Computed values

## CdMnCl4 (C2/m), sheet, 1 layer
rev-vdW-DF2 results
cleavage energy: 0.20 J/m2